Calculated properties

With HSE06 (partly with r²SCAN force constants) + T-matrix and Boltzmann transport, we obtain for the point defect As_C in 3C-silicon carbide (q = +1, without phonon-carrier scattering) (remark: the same calculation in r2SCAN missed its lab check on dopants that give free carriers; the defect's scattering is probably a little low; may not be converged in the phonon mesh) a number density of defects degrading the 300 K lattice thermal conductivity by 10% of 2.4e+18 cm^-3 and a number density of defects degrading the 300 K lattice thermal conductivity by 50% of 6e+19 cm^-3.

Calculations on the point defect Mg_Hf in monoclinic hafnia (P21/c, no. 14) (q = -2, w/o free-carrier scattering, directional avg.) with PBEsol (partly with r²SCAN force constants) + T-matrix and Boltzmann transport (remark: the same calculation in r2SCAN missed its lab check on dopants that give free carriers; the defect's scattering is probably a little low; the host's anharmonic force constants fit less well than usual) yield a number density of defects degrading the 300 K lattice thermal conductivity by 10% of 5.1e+19 cm^-3 and a number density of defects degrading the 300 K lattice thermal conductivity by 50% of 7.4e+20 cm^-3.

Calculations on Mn on Al's site in alpha-Al2O3 (R-3c) (charge +1, 3 unpaired electrons, no free-carrier scattering, averaged over directions) with PBEsol (partly with r²SCAN force constants) + T-matrix and Boltzmann transport (remark: the same calculation in r2SCAN missed its lab check on dopants that give free carriers; the defect's scattering is probably a little low; leaves out scattering by the defect's spin or reorientation) yield a number density of defects degrading the 300 K lattice thermal conductivity by 10% of 1.3e+20 cm^-3.

With PBEsol (partly with r²SCAN force constants) + T-matrix and Boltzmann transport, we obtain for As on In's site in ZnInGaO4 (R3m) (ordered model, neutral, averaged over directions) (remark: the same calculation in r2SCAN missed its lab check; the real, disordered material conducts heat much less well) a number density of defects degrading the 300 K lattice thermal conductivity by 10% of 4.3e+19 cm^-3.

With HSE06 (partly with r²SCAN force constants) + T-matrix and Boltzmann transport, we obtain for the point defect Ge_Ga in α-gallium(III) oxide (R-3c, no. 167) (q = +1, w/o free-carrier scattering, directional avg.) (remark: the same calculation in r2SCAN missed its lab check on dopants that give free carriers; the defect's scattering is probably a little low) a number density of defects degrading the 300 K lattice thermal conductivity by 10% of 7e+20 cm^-3.

Calculations on the point defect Ge_Zn in zinc(II) oxide (q = +2, w/o free-carrier scattering, directional avg.) with HSE06 (partly with r²SCAN force constants) + T-matrix and Boltzmann transport (remark: the same calculation in r2SCAN missed its lab check on dopants that give free carriers; the defect's scattering is probably a little low) yield a number density of defects degrading the 300 K lattice thermal conductivity by 10% of 3.3e+19 cm^-3 and a number density of defects degrading the 300 K lattice thermal conductivity by 50% of 5e+20 cm^-3.

Calculations on the point defect Ge_As in indium(III) arsenide (q = -1, without phonon-carrier scattering) with r²SCAN + T-matrix and Boltzmann transport (remark: this method missed its lab check on dopants that give free carriers; the defect's scattering is probably a little low; the change in the bonds probably reaches beyond the atoms calculated; the host's gap nearly or wholly closes in this functional) yield a number density of defects degrading the 300 K lattice thermal conductivity by 10% of 9e+19 cm^-3.

With HSE06 (partly with r²SCAN force constants) + T-matrix and Boltzmann transport, we obtain for the point defect Sb_Al in aluminum nitride (uncharged defects, mean over crystal directions) (remark: the same calculation in r2SCAN missed its lab check) a number density of defects degrading the 300 K lattice thermal conductivity by 10% of 1.6e+18 cm^-3 and a number density of defects degrading the 300 K lattice thermal conductivity by 50% of 3.1e+19 cm^-3.

Calculations on Li on Si's site in diamond cubic Si (Fd-3m) (charge -1, 2 unpaired electrons, no free-carrier scattering) with r²SCAN + T-matrix and Boltzmann transport (remark: this method missed its lab check on dopants that give free carriers; leaves out scattering by the defect's spin or reorientation; rough, as its electronic state depends on the k-points; rough, as an atom is too loosely held to be harmonic) yield a number density of defects degrading the 300 K lattice thermal conductivity by 10% of 1.3e+18 cm^-3 and a number density of defects degrading the 300 K lattice thermal conductivity by 50% of 2.4e+19 cm^-3.

With r²SCAN + T-matrix and Boltzmann transport, we obtain for the point defect Fe_Al in aluminum arsenide (uncharged, 5 unpaired e⁻) (remark: this method missed its lab check; leaves out scattering by the defect's spin or reorientation) a number density of defects degrading the 300 K lattice thermal conductivity by 10% of 9e+18 cm^-3 and a number density of defects degrading the 300 K lattice thermal conductivity by 50% of 1.3e+20 cm^-3.

With r²SCAN + T-matrix and Boltzmann transport, we obtain for the point defect As_O in magnesia (electrically neutral, paramagnetic with 1 unpaired e⁻) (remark: this method missed its lab check; leaves out scattering by the defect's spin or reorientation) a number density of defects degrading the 300 K lattice thermal conductivity by 10% of 1.2e+19 cm^-3 and a number density of defects degrading the 300 K lattice thermal conductivity by 50% of 1.8e+20 cm^-3.

With PBEsol (partly with r²SCAN force constants) + T-matrix and Boltzmann transport, we obtain for Pd on C's site in C (Fd-3m) (charge -1, 3 unpaired electrons, no free-carrier scattering) (remark: the same calculation in r2SCAN missed its lab check on dopants that give free carriers; leaves out scattering by the defect's spin or reorientation; from a small supercell, whose images affect the defect strongly) a number density of defects degrading the 300 K lattice thermal conductivity by 10% of 1.4e+18 cm^-3 and a number density of defects degrading the 300 K lattice thermal conductivity by 50% of 2.1e+19 cm^-3.